First-principles data

- DyNaS2 (No. 166): DFT-r2SCAN atomic volume 22.6 Å^3/atom